At the ωB97X-D3(BJ) level, the gas-phase protonolysis TS for W(NH₂)₂Cl₄ + NH₃ → W(NH₂)₃Cl₃ + HCl (singlet path, step 2 of 2) shows a magnitude of the imaginary frequency of 557 cm-1 and a total Hirshfeld charge on the first reactant's atoms of -0.12 e.

According to harmonic transition-state theory on optB88-vdW//rev-vdW-DF2, CCHCHCHCC(a) → CCHCHCHC(a) + C(a) on the platinum (111) surface (remark: the same calculation in rev-vdW-DF2 missed its lab check on barriers) has a log10 of the forward rate constant in s⁻¹ (200 °C) of 0.2, a log10 of the forward rate constant in s⁻¹ (300 °C) of 2.5, a log10 of the forward rate constant in s⁻¹ (400 °C) of 4.0 and a log10 of the backward rate constant in s⁻¹ (300 °C, per site at unit coverages) of -1.1.

According to HISS, Na_Al in alpha-Al₂O₃ (net spin 1 μB at charge -1 and 0 μB at charge -2) (remark: the carrier changes its orbital on the way; from an extrapolated curve; such barriers missed their lab check, and real ones can be far lower) has a classical capture barrier from the configuration-coordinate curves (hole capture at charge -2) of 0.04 eV.

According to r2SCAN + T-matrix, Ca on C's site in 4H-SiC (P63mc) (4H polytype, hexagonal (h) C site, charge +3, 1 unpaired electron, Ca relaxed off the site) (remark: not checked against measurements; the defect's scattering is probably a little low; a charged defect's resonance can depend on the cell's size; leaves out scattering by the defect's spin or reorientation; rough, as its electronic state depends on the k-points) has a lowest resonant phonon-scattering frequency (sharp or broad, from the scattering phase shifts) of 3.2 THz.

At the LAK on r2SCAN geometries level, an In atom (bonded to 6 O; 3.13 Å from the defect) at interstitial H (charge -1; as a hydroxyl; nearest metals Zn at 2.2 Å, In at 2.4 Å, In at 2.5 Å, In at 2.7 Å and In at 3.1 Å) in amorphous In-Zn oxide (In:Zn = 5:1) (remark: such values missed their lab check, which had only other elements; a learned potential made the glass; the structure isn't a minimum in HSE06; it may ionize in a larger cell; metals trap two of the electrons, and in HSE06 such forms are almost never as stable as charge +1; includes a lasting rearrangement of the glass) shows a quadrupole coupling C_Q of ¹¹⁵In of -235 MHz.

According to ωB97M-V/SMD//B3LYP-D4, the aqueous cleavage of the Si-H bond of Si(OH)-H on an edge of a ten-atom cage cut from silicon and capped with H, as on a (100) face (a cluster model of silicon) by HF with H3O⁺ (3 further explicit waters, etchant at 1 mol/L, its parts already together, associative path) (remark: this method missed its lab check; the change with temperature is unreliable) has a Gibbs energy barrier at 80 °C (largest rise from the reactants or any minimum reached first) of 83.2 kJ/mol and a log10 of the Eyring rate per bond in s⁻¹ (80 °C, 1 mol/L of preassociated etchant) of 0.6.

According to r2SCAN-D4/SMD//B3LYP-D4, the F⁻-mediated oxidation of the Si-Si linkage of cluster SiF₃-SiH₃ (silicon model) by H₂O₂ in H2O (3 further explicit waters, etchant at 1 mol/L, its parts already together, multistep oxidation) (remark: this method missed its lab check; the change with temperature is unreliable) has a log10 of the Eyring rate per bond in s⁻¹ (80 °C, 1 mol/L of preassociated etchant) of 7.7.

At the r2SCAN+rVV10 on rescaled rev-vdW-DF2 geometries level, inward hopping of F at the Si termination of ZrSi₂(021) (axes c < a < b, the most weakly bound atom of an adsorbed layer of 4.9 F atoms/nm² (3 per cell), with the others left on the surface, from its most stable site up to 2.58 Å deep to that 2.58 to 5.16 Å deep) (remark: not checked against measurements; metastable, as a structure with another adatom moved lies lower; the saddle leads to a state with another adatom moved; not the effective barrier, as the route passes a lower minimum that would trap the atom) shows an energy of the saddle point relative to the starting site (without zero-point energy) of 0.56 eV.

According to DD-PBE0 on HSE06 geometries, W on Hf's site next to a vacancy of O in HfZrO4 (Pc) (polar orthorhombic phase, Hf and Zr in alternate (001) planes, charge -1, spin 1/2, on the O site with 1 Hf and 2 Zr at a mean 2.11 Å, about C1 symmetry, nucleus: O with 1 Hf at 2.06 Å, 1 W at 2.06 Å and 1 Zr at 2.26 Å, 2.06 Å from the atom with the most spin) (remark: this charge is never the stable one; the ground state is unsure) has an isotropic ¹⁷O hyperfine coupling a of -2.15 MHz, an axial ¹⁷O hyperfine coupling b (A∥ = a + 2b) of -6.76 MHz and a net spin on the atom (in its Voronoi cell) of 0.059 electrons.

At the HSE level, interstitial In near a-SiO₂ on a-InGaZnO₄, model 2 (0.6 Å into the amorphous SiO2 from interface 1, bonded to 6 O at charge +3, bonded to 6 O at charge +1, Fermi level at the VBM of amorphous InGaZnO4, against tetragonal In) (remark: one site in one model; includes a wider rearrangement of the stack; not converged with the cell's size; a hybrid's energy for a metal is a doubtful reference; not checked against measurements) shows a formation energy (charge +3) of -7.01 eV.

According to ωB97M-V/SMD//B3LYP-D4, Si–N bond scission in SiF₃-NHSi(CH₃)₃, a molecular model of SiCN, via acidic hydrolysis with H₃O⁺ in water (3 further explicit waters, etchant at 1 mol/L, associative path) (remark: this method missed its lab check; probably too high, as the hydronium must stay beside the bond; ωB97M-V's Si-N barriers are far below those from measured etch rates) has a gas-phase electronic part of the Gibbs energy barrier at 25 °C of 56.4 kJ/mol, a continuum solvation part of the Gibbs energy barrier at 25 °C of 16.4 kJ/mol, a zero-point part of the Gibbs energy barrier at 25 °C of -11.0 kJ/mol, a thermal enthalpy part of the Gibbs energy barrier at 25 °C of 3.8 kJ/mol and an entropic (-TΔS) part of the Gibbs energy barrier at 25 °C of -10.8 kJ/mol.

At the BEEF-vdW + harmonic transition-state theory on rescaled rev-vdW-DF2 geometries and vibrations level, inward diffusion of N at the Si/Ti-terminated TiSi(210) surface (axes b < c < a, the most weakly bound atom of an adsorbed layer of 5.1 N atoms/nm² (5 per cell), with the others left on the surface, from its most stable site on the surface to that up to 2.15 Å deep) (remark: not checked against measurements) shows a log10 of the rate constant in s⁻¹ (200 °C) of 0.1, a log10 of the rate constant in s⁻¹ (300 °C) of 2.4 and a log10 of the rate constant in s⁻¹ (400 °C) of 3.9.

At the PBEsol + harmonic transition-state theory on rescaled r2SCAN geometries and vibrations level, interstitial chlorine (Clᵢ) diffusion in cubic TiRu (No. 221) (under 1 bar each of HCl and H2, as if the solution stayed dilute and no compound formed) (remark: not checked against measurements) shows a log10 of the permeability in atoms/(m s) (100 °C) of -76.5, a log10 of the permeability in atoms/(m s) (400 °C) of -34.7 and a log10 of the permeability in atoms/(m s) (800 °C) of -15.3.

According to HSE, the (N_O + Cl_O) complex in monoclinic ZrO₂ (No. 14) (charge +3, spin 1/2, on the O site with 3 Zr at a mean 2.09 Å and the O site with 3 Zr at a mean 2.09 Å, about C1 symmetry, nucleus: Zr with 7 O at 2.03 to 2.28 Å, 3.1 Å from the atom with the most spin) (remark: the isotropic part lacks core polarization) has an axial ⁹¹Zr hyperfine coupling b (A∥ = a + 2b) of -3.00 MHz.

According to DD-PBE0 on HSE06 geometries, Ga on Si's site next to S on Si's site in diamond cubic Si (Fd-3m) (charge 0, spin 1/2, about C3v symmetry, nucleus: Si with 3 Si at 2.35 Å and 1 S at 2.39 Å, with the most spin, mean of 3 alike) (remark: probably depends on the cell's size) has a net spin on the atom (in its Voronoi cell) of 0.103 electrons.

According to rev-vdW-DF2, the reaction Rh(C2H4)2* → Rh(C2H4)* + C2H4* on Rh(100) (remark: this method missed its lab check) has an activation barrier from the adsorbed reactant of 0.25 eV.

According to LAK on r2SCAN geometries, an O atom (of a hydroxyl; neighbours Ga at 1.93 Å (which has 5 O), Zn at 1.98 Å (4 O), Zn at 2.31 Å (5 O); H at 0.972 Å; 0.97 Å from the defect) at interstitial H (charge -1; as a hydroxyl; nearest metals Zn at 2.4 Å, Ga at 2.4 Å, Zn at 2.4 Å, Zn at 2.6 Å and Ga at 3.2 Å) in Ga-Zn-O in the amorphous phase (Ga:Zn at. ratio 1:1) (remark: such values missed their lab check; a learned potential made the glass; metals trap two of the electrons; includes a lasting rearrangement of the glass) has a quadrupole coupling C_Q of ¹⁷O of -6.90 MHz and a field-gradient asymmetry η of 0.26.

At the HSE06 ΔSCF on r2SCAN+rVV10 geometries level, a surface N atom (bonded to 3 Si, and to Si of the adsorbate; 1.5 Å below the adsorbate-free surface's top heavy atom) beside the adsorbed product of the step SiCl3* → SiCl2* + Cl* (earlier: Si2Cl6 dissociates at its bond to SiCl3; SiCl3 = trichlorosilyl) on bare β-Si₃N₄ (0001) surface (coverage 0.67 per nm²) (remark: its lab check passed, but had no case like this; the surface is metastable, as it has a lower form; the product may have lower forms) shows a core-level N 1s binding energy (from the vacuum level of the adsorbate-free surface, calibrated to one measured line) of 403.88 eV and a core-level N 1s binding-energy shift (relative to the substrate's own line) of 1.22 eV.

According to rev-vdW-DF2//r2SCAN+rVV10, the reaction HfI2* + F* + HI(g) → HfI3* + HF(g) at a top Hf atom (originally bonded to 6 F) on HfOF₂ in the amorphous phase (1.39 nm² cell) (remark: not checked against measurements; a state may be metastable; one site of one small amorphous model) has a reaction energy of the ligand's uptake of 0.45 eV.

At the r2SCAN+rVV10//rev-vdW-DF2 level, SiH₄(a) → SiH₃(a) + H(a) on Si-terminated t-MoSi₂(112) predosed to a coverage of 8.1 Cl atoms/nm² (1.24 nm² cell) (remark: the same calculation in rev-vdW-DF2 missed its lab check on clean surfaces' barriers; the layer has a lower arrangement that the search missed; the surface itself rearranges; the layer rearranges into a higher form than its reference, and a lower one may exist; may include a further rebuilding of the surface; a lower path, on which other bonds change too, may exist) shows an energy of the transition state relative to the gas-phase reactant of 0.90 eV and an energy of the transition state less that on the clean surface, both relative to the gas of 0.73 eV.

According to binary-encounter-Bethe (BEB) theory on G0W0 levels//ωB97X-D3(BJ), gaseous Mg(OH)(OMe) (name: hydroxo(methoxo)magnesium) (remark: not checked against measurements) has an electron energy at the peak of the ionization cross section of 78 eV.

According to HSE06 ΔSCF on r2SCAN geometries, an In atom (with a share of the trapped electrons; neighbours O at 2.14, 2.22, 2.22 and 2.29 Å; nearest metal In at 3.04 Å; 1.91 Å from the defect) at an O vacancy (charge 0; the missing O was bonded to 4 In; nearest metals In at 1.9 Å, In at 2.0 Å, In at 2.4 Å, In at 2.5 Å and In at 3.6 Å) in amorphous In2O3 (remark: not checked against measurements; a learned potential made the glass; it may ionize in a larger cell) has a core-level In 3d binding-energy shift (relative to its element's mean in the defect-free film) of -0.43 eV.

At the rev-vdW-DF2 level, the reaction Ir(C2H4)2(acac)* → Ir(C2H4)2* + acac* on Ir(111) precovered with 7.4 Si per nm² (1.61 nm² cell, acac: acetylacetonate) shows a Ir-O distance in the transition state (breaking bond) of 2.40 Å, a magnitude of the transition state's imaginary frequency (rigid slab) of 83 cm-1, a net Bader charge on the adsorbate in the transition state of -2.35 e and a zero-point correction to the forward barrier of -0.01 eV.

According to PBEsol ΔSCF on r2SCAN+rVV10 geometries, a C atom (bonded to 3 H and C) of intact adsorbed Pt(MeCp)Me3 on bare W(110) (coverage 0.88 per nm²) (remark: its lab check passed, but had no case like this; partly dissociated, with a bond stretched by over 18%; at best metastable, as a reacted form is lower) has a core-level C 1s binding energy (from the Fermi level, calibrated to one measured line) of 284.80 eV.

At the PBE0-D4//rev-vdW-DF2 level, solid La(C5Me5)2(C5HMe4) (C5HMe4 has SMILES Cc1c(C)c(C)[cH-]c1C) (molecular crystal, space group P-1, 4 formula units per primitive cell, hypothetical packing copied from the Dy analogue) (remark: the same calculation in rev-vdW-DF2 missed its lab check on differences between like compounds) shows a static sublimation energy (no vibrations) of 115.2 kJ/mol, a sublimation enthalpy at 298 K (estimated as the static energy minus 2RT) of 110.2 kJ/mol and a D4 dispersion part of the static sublimation energy of 151.1 kJ/mol.

At the rev-vdW-DF2 level, the band of the antisymmetric W-F stretch of F bonded to W (one mode per cell) at the reacting site after the step WF6 → WF5* + F* on p(2×2)-O on Ru(0001) at a quarter monolayer in hcp hollows (1.0 nm² cell) (remark: the product may have lower forms) shows a mean length of the stretching bonds of 1.847 Å.

At the r2SCAN molecular dynamics level, the recoil ejection of HfF5 from the surface of initially bare amorphous HfO₂, with O replaced by 2 F at 7.5 per nm² (kick along the outward normal to the group HfF5 as a whole with ligands that it shared with its neighbours, which has 2 Hf-F and 4 F-Hf bonds to the surface and whose Hf lies 1.82 Å below the highest atom, 1.19 nm² cell at 0 K, one trajectory after a recoil of 16.5 eV) (remark: may be off, as the trajectory didn't conserve energy well; a learned potential made the glass) shows a force pulling the HfF5 back (at 15.78 fs) of 6.23 eV/Å, a force pulling the HfF5 back (at 31.91 fs) of 5.70 eV/Å, a force pulling the HfF5 back (at 50.57 fs) of 3.42 eV/Å, a force pulling the HfF5 back (at 73.06 fs) of 2.47 eV/Å, a force pulling the HfF5 back (at 95.57 fs) of 1.80 eV/Å and a force pulling the HfF5 back (at 118.37 fs) of 1.08 eV/Å.

According to unimolecular rate theory on ωB97M-V//PBE0-D3(BJ), gaseous Ni(CH2CHCH2)Cp (10 Pa in 100 Pa of N2) (remark: this method missed its lab check on main-group rates; the fastest channel needs a change of spin, so may be far slower) has a log10 of an upper bound on the total one-step unimolecular decomposition rate in s⁻¹ (100 °C) of -13.8, a log10 of an upper bound on the total one-step unimolecular decomposition rate in s⁻¹ (200 °C) of -6.6, a log10 of an upper bound on the total one-step unimolecular decomposition rate in s⁻¹ (300 °C) of -1.9 and a log10 of an upper bound on the total one-step unimolecular decomposition rate in s⁻¹ (400 °C) of 1.4.

According to r2SCAN-D4/SMD//B3LYP-D4, Si–O bond cleavage in SiF₃-OSn(OH)₃ (tin silicate cluster model) by HF₂⁻ in aqueous solution (3 further explicit waters, etchant at 1 mol/L, an alternative to the lowest path found, associative path) (remark: this method missed its lab check; the metal has fewer neighbors than in many solids, so may react far more easily than its film; the metal may hold too few waters; forms with a further bridge, which can be much lower, were left out) has a Gibbs energy barrier at 25 °C (largest rise from the reactants or any minimum reached first) of 44.4 kJ/mol.

According to HSE, interstitial H near the HfO₂/Si(001) interface (0.7 Å into the amorphous HfO2 from interface 1, the upper (001) face of Si against HfO2, bonded to 1 O at charge +1, bonded to 1 Hf + 1 Si at charge -1) (remark: one site in one model; one charge is only metastable; its depth differs with its charge; this method missed its lab check; includes rebonding) has a mass-weighted displacement ΔQ between the charge states (+1/-1) of 9.7 amu^½ Å.

At the r2SCAN with a full core hole level, an O atom (of a hydroxyl; neighbours Zn at 2.04 Å (which has 4 O), Zn at 2.05 Å (4 O), In at 2.21 Å (6 O); H at 1.005 Å; 1.01 Å from the defect) at interstitial H (charge +1; as a hydroxyl; nearest metals Zn at 2.3 Å, Zn at 2.4 Å, In at 2.7 Å, Zn at 2.9 Å and Zn at 3.2 Å) in In-Zn-O in the amorphous phase (In:Zn at. ratio 1:3) (1 eV broadening, energy scale calibrated to ZnO's measured peak) (remark: not checked against measurements; a learned potential made the glass; includes a lasting rearrangement of the glass) shows a peak cross-section of the O K-edge absorption (1st of 3 peaks) of 1.21 Mb, a peak cross-section of the O K-edge absorption (2nd of 3 peaks) of 1.10 Mb and a peak cross-section of the O K-edge absorption (3rd of 3 peaks) of 0.42 Mb.

According to r²SCAN, an O atom (bonded to 2 Ga and 1 Zn; 3.50 Å from the defect) at an O vacancy holding two H (charge 0; as two H on metals; the missing O was bonded to 2 Ga and 1 Zn; nearest metals Ga at 2.0 Å, Zn at 2.0 Å, Ga at 2.3 Å, Ga at 3.2 Å and Ga at 3.2 Å) in Ga-Zn-O in the amorphous phase (Ga:Zn at. ratio 2:1) (remark: such values missed their lab check; a learned potential made the glass; the sign means little, as η is near 1) has a quadrupole coupling C_Q of ¹⁷O of -5.19 MHz and a field-gradient asymmetry η of 0.94.